Simulation summary

Task: estimate the PBE0-D3(BJ)/SMD//B3LYP-D4 result for Si–N bond rupture upon H3PO4 attack on the silicon nitride model compound Si(NHSiH3)2(NH2)-NH2 in aqueous media (3 further explicit waters, etchant at 1 mol/L, associative path) (remark: this method missed its lab check; no saddle was found, so a constrained structure stands in for it).
Answer: Gibbs free energy change at 25 °C from the separated reactants to transition state 1 (Si-O bond-forming step) 9.5 kJ/mol

Task: estimate the PBE0-D3(BJ)/SMD//B3LYP-D4 result for Mo–O bond cleavage in MoO2(OH)-OMoO2OH (a cluster model of MoO3) by H3PO4 in aqueous solution (1 further explicit water, etchant at 1 mol/L, a path on which the metal first binds the new group) (remark: this method missed its lab check; includes the metal's uptake of water; the metal may hold too few waters; forms with a further bridge, which can be much lower, were left out).
Answer: Gibbs free energy change at 25 °C from the separated reactants to transition state 1 (Mo-O bond-forming step) -1.9 kJ/mol, intermediate free energy referenced to the free reactants (bond not yet broken, entering group other than water bonded to the metal, 25 °C) -7.5 kJ/mol, free-energy change from the separated reactants to the second transition state (Mo–O bond scission accompanied by hydrogen transfer) at 25 °C 12.7 kJ/mol and free energy of the product complex with respect to the isolated reactants at 25 °C 13.5 kJ/mol

Q: What does PBE0-D3(BJ)/SMD//B3LYP-D4 give for the aqueous scission of the silicon–germanium bond in SiH2(GeH3)-GeH3 (a molecular model for SiGe) by HF in the presence of H3O⁺ (3 further explicit waters, etchant at 1 mol/L, its parts already together, associative path) (remark: this method missed its lab check; no saddle was found, so a constrained structure stands in for it)?
A: The relative Gibbs energy of TS1 (Si-F bond forming and H transfer, 25 °C, separated reactants taken as zero) is 112.5 kJ/mol.

Task: estimate the r2SCAN-D4/SMD//B3LYP-D4 result for Al–O bond cleavage in Al(OH)2(H2O)-OAl(OH)2(H2O) (a cluster model of Al2O3) by HCl in aqueous solution (3 further explicit waters, etchant at 1 mol/L, its parts already together, a path on which the metal first binds the new group) (remark: this method missed its lab check; includes the metal's uptake of water; the metal may hold too few waters; forms with a further bridge, which can be much lower, were left out).
Answer: relative Gibbs energy of TS1 (Al-Cl bond forming and H transfer, 25 °C, separated reactants taken as zero) -33.5 kJ/mol, intermediate free energy referenced to the free reactants (bond not yet broken, entering group other than water bonded to the metal, 25 °C) -39.4 kJ/mol and free energy of the product complex with respect to the isolated reactants at 25 °C -24.2 kJ/mol

Q: What does LC-ωPBE-D3(BJ)/SMD//B3LYP-D4 give for the aqueous oxidation of the Si-H bond of Si(SiH3)F2-H (a cluster model of silicon) by H2O2 with HCl (3 further explicit waters, etchant at 1 mol/L, its parts already together, multistep oxidation) (remark: this method missed its lab check; in ωB97M-V/SMD it lies below a neighboring minimum, so is no barrier from that side)?
A: The relative Gibbs energy of TS1 (Si-O bond forming and H transfer, 25 °C, separated reactants taken as zero) is 47.3 kJ/mol.

Q: What does ωB97M-V/C-PCM//B3LYP-D4 give for the cleavage by aqueous H3PO4 of the Ge–N bond in a GeF3-NH2 cluster modeling the oxidized surface of germanium nitride (3 further explicit waters, etchant at 1 mol/L, associative path) (remark: this method missed its lab check; in ωB97M-V/SMD it lies below a neighboring minimum, so is no barrier from that side)?
A: The relative Gibbs energy of TS1 (Ge-O bond forming and H transfer, 25 °C, separated reactants taken as zero) is 28.2 kJ/mol.

Task: estimate the ωB97M-V/C-PCM//B3LYP-D4 result for OH⁻-mediated Ge–O cleavage of Ge(OH)2F-OSiH3, a cluster model of oxidized SiGe, in aqueous solution (3 further explicit waters, etchant at 1 mol/L, associative path) (remark: this method missed its lab check; no saddle was found, so a constrained structure stands in for it; in ωB97M-V/SMD it lies below a neighboring minimum, so is no barrier from that side).
Answer: Gibbs free energy change at 25 °C from the separated reactants to transition state 1 (Ge-O bond-forming step) -14.5 kJ/mol

Task: estimate the ωB97M-V/C-PCM//B3LYP-D4 result for the aqueous cleavage of the Si-H bond of Si-H on the dimer of a nine-atom cage cut from Si(100) and capped with H (a cluster model of silicon) by HF2⁻ with NH4⁺ (3 further explicit waters, etchant at 1 mol/L, its parts already together, associative path) (remark: this method missed its lab check; the vibrations don't confirm a saddle).
Answer: free energy of activation from the separated reactants to the first transition state at 25 °C (Si–F bond formation with 2 hydrogen transfers) 94.0 kJ/mol

Task: estimate the ωB97M-V/C-PCM//B3LYP-D4 result for Si–O bond cleavage in the silicon oxynitride cluster model SiF3-OSi(NH2)3 by H3PO4 in aqueous solution (3 further explicit waters, etchant at 1 mol/L, associative path) (remark: this method missed its lab check; no saddle was found, so a constrained structure stands in for it).
Answer: Gibbs free energy change at 25 °C from the separated reactants to transition state 1 (Si-O bond-forming step) 13.1 kJ/mol

Q: What does DLPNO-CCSD(T)/CBS//B3LYP-D4 plus ωB97M-V/SMD solvation give for the aqueous GeH3-SiH3 + NH2O⁻ reaction (Ge–Si cleavage, SiGe cluster model) (3 further explicit waters, etchant at 1 mol/L, direct path with no adduct) (remark: this method missed its lab check; no saddle was found, so a constrained structure stands in for it)?
A: The Gibbs energy at 25 °C of transition state 1 (Ge–O formation with Ge–Si scission) with respect to the infinitely separated reactants is 110.1 kJ/mol.

Task: estimate the PBE0-D3(BJ)/SMD//B3LYP-D4 result for Si(SiH3)3-Br + H2O (aqueous Si-Br cleavage assisted by H3PO4, cluster model of halogen-etched Si) (3 further explicit waters, etchant at 1 mol/L, associative path) (remark: this method missed its lab check; no saddle was found, so a constrained structure stands in for it).
Answer: Gibbs free energy change at 25 °C from the separated reactants to transition state 1 (Si-O bond-forming step) 36.4 kJ/mol

Task: estimate the ωB97M-V/C-PCM//B3LYP-D4 result for the aqueous cleavage of the Si-N bond of Si(SiH3)3-NHSiH3 (a cluster model of silicon-rich nitride) by acid hydrolysis with H3O⁺ (3 further explicit waters, etchant at 1 mol/L, associative path) (remark: this method missed its lab check; no saddle was found, so a constrained structure stands in for it).
Answer: Gibbs free energy change at 25 °C from the separated reactants to transition state 1 (Si-O bond-forming step) 43.0 kJ/mol

Task: estimate the ωB97M-V/C-PCM//B3LYP-D4 result for GeH3-OH(aq) hydrolysis via Ge–O scission (3 further explicit waters, in pure water, associative path) (remark: this method missed its lab check; in ωB97M-V/SMD it lies below a neighboring minimum, so is no barrier from that side).
Answer: free energy of activation from the separated reactants to the first transition state at 25 °C (Ge–O bond formation with 2 hydrogen transfers) 99.1 kJ/mol

Task: estimate the ωB97M-V/SMD//B3LYP-D4 result for OH⁻-induced Si–Si cleavage of Si(SiH3)F2-SiH3 in water (cluster model for Si) (2 further explicit waters, etchant at 1 mol/L, associative path) (remark: this method missed its lab check; no saddle was found, so a constrained structure stands in for it; in ωB97M-V/SMD it lies below a neighboring minimum, so is no barrier from that side).
Answer: Gibbs free energy change at 25 °C from the separated reactants to transition state 1 (Si-O bond-forming step) 34.2 kJ/mol

Q: What does PBE0-D3(BJ)/SMD//B3LYP-D4 give for aqueous Ge–Ge hydrolysis of the germanium model cluster Ge(GeH3)(OH)F–GeH3 (3 further explicit waters, in pure water, associative path) (remark: this method missed its lab check; in ωB97M-V/SMD it lies below a neighboring minimum, so is no barrier from that side)?
A: The free energy of activation from the separated reactants to the first transition state at 25 °C (Ge–O bond formation with 2 hydrogen transfers) is 59.9 kJ/mol and the Gibbs free energy change at 25 °C from the isolated reactants to the third transition state (transfer of hydrogen) is 121.7 kJ/mol.

Q: What does ωB97M-V/SMD//B3LYP-D4 give for the aqueous oxidation of the Si-Si bond of Si(OH)-Si at a corner of a ten-atom cage cut from silicon and capped with H, as on a (111) face (a cluster model of silicon) by H2O2 with F⁻ (3 further explicit waters, etchant at 1 mol/L, its parts already together, multistep oxidation) (remark: this method missed its lab check; in ωB97M-V/SMD it lies below a neighboring minimum, so is no barrier from that side)?
A: The relative Gibbs energy of TS1 (Si-O bond forming and H transfer, 25 °C, separated reactants taken as zero) is 54.0 kJ/mol.

Q: What does r2SCAN-D4/SMD//B3LYP-D4 give for the aqueous cleavage of the Ge-O bond of Ge(GeH3)3-OH (a cluster model of germanium) by HF2⁻ (3 further explicit waters, etchant at 1 mol/L, associative path) (remark: this method missed its lab check; no saddle was found, so a constrained structure stands in for it; in ωB97M-V/SMD it lies below a neighboring minimum, so is no barrier from that side)?
A: The Gibbs free energy change at 25 °C from the separated reactants to transition state 1 (Ge-F bond-forming step) is 39.1 kJ/mol.

Task: estimate the ωB97M-V/SMD//B3LYP-D4 result for the aqueous GeH2F-SiH3 + OH⁻ reaction (Ge–Si cleavage, SiGe cluster model) (3 further explicit waters, etchant at 1 mol/L, associative path) (remark: this method missed its lab check; no saddle was found, so a constrained structure stands in for it; in ωB97M-V/SMD it lies below a neighboring minimum, so is no barrier from that side).
Answer: Gibbs free energy change at 25 °C from the separated reactants to transition state 1 (Ge-O bond-forming step) 29.4 kJ/mol

Task: estimate the LC-ωPBE-D3(BJ)/SMD//B3LYP-D4 result for B-N bond hydrolysis of B(NH2)(OH)-NHB(NH2)2 (BN cluster model) in water (3 further explicit waters, in pure water, associative path) (remark: this method missed its lab check; in ωB97M-V/SMD it lies below a neighboring minimum, so is no barrier from that side).
Answer: Gibbs free energy change at 25 °C from the separated reactants to transition state 1 (B-O bond-forming step) 78.3 kJ/mol and Gibbs free energy change at 25 °C from the isolated reactants to the third transition state (transfer of hydrogen) 21.2 kJ/mol

Q: What does ωB97M-V/C-PCM//B3LYP-D4 give for the aqueous cleavage of the W-O bond of WO2(OH)-OWO2OH (a cluster model of WO3) by HF2⁻ (1 further explicit water, etchant at 1 mol/L, a path on which the metal first binds the new group) (remark: this method missed its lab check; the vibrations don't confirm a saddle; includes the metal's uptake of water; the metal may hold too few waters; with so few waters the separated reactants lie too high, so the etchant seems too reactive; forms with a further bridge, which can be much lower, were left out)?
A: The relative Gibbs energy of TS1 (W-F bond forming and H transfer, 25 °C, separated reactants taken as zero) is -39.3 kJ/mol.

Q: What does r2SCAN-D4/SMD//B3LYP-D4 give for the aqueous cleavage of the Si-O bond of SiF3-OSiH3 (a cluster model of SiO2) by water (1 further explicit water, in pure water, associative path) (remark: this method missed its lab check; no saddle was found, so a constrained structure stands in for it)?
A: The Gibbs free energy change at 25 °C from the separated reactants to transition state 1 (Si-O bond-forming step) is 17.9 kJ/mol.

Task: estimate the r2SCAN-D4/SMD//B3LYP-D4 result for the aqueous oxidation of the Si-H bond of SiH(SiH3)(OH)-H (a cluster model of silicon) by H2O2 (3 further explicit waters, etchant at 1 mol/L, multistep oxidation) (remark: this method missed its lab check; in ωB97M-V/SMD it lies below a neighboring minimum, so is no barrier from that side).
Answer: relative Gibbs energy of TS1 (Si-O bond forming and H transfer, 25 °C, separated reactants taken as zero) 53.8 kJ/mol

Q: What does r2SCAN-D4/SMD//B3LYP-D4 give for the aqueous cleavage of the Si-O bond of Si(CH3)2-O in the ring Si(CH3)2O(SiH2O)3 (a cluster model of a low-k organosilicate) by HF (3 further explicit waters, etchant at 1 mol/L, associative path) (remark: this method missed its lab check; in ωB97M-V/SMD it lies below a neighboring minimum, so is no barrier from that side)?
A: The free energy of activation from the separated reactants to the first transition state at 25 °C (Si–F bond formation with 2 hydrogen transfers) is 87.4 kJ/mol and the G(TS2) − ΣG(isolated reactants) for Si–O bond breaking with 2 H transfers at 25 °C is 82.0 kJ/mol.

Q: What does LC-ωPBE-D3(BJ)/SMD//B3LYP-D4 give for the aqueous cleavage of the Hf-O bond of Hf(OH)3-OTi(OH)3 (a cluster model of doped or mixed HfO2) by F⁻ (3 further explicit waters, etchant at 1 mol/L, a path on which the metal first binds the new group) (remark: this method missed its lab check; includes the metal's uptake of water; the metal may hold too few waters; forms with a further bridge, which can be much lower, were left out)?
A: The Gibbs free energy change at 25 °C from the separated reactants to transition state 1 (Hf-F bond-forming step) is -3.5 kJ/mol, the intermediate free energy referenced to the free reactants (bond not yet broken, entering group other than water bonded to the metal, 25 °C) is -68.5 kJ/mol, the Gibbs free energy change ΔG on going from the separated reactants to the second TS (Hf–O scission) at 25 °C is -7.1 kJ/mol and the free energy of the product complex with respect to the isolated reactants at 25 °C is -41.9 kJ/mol.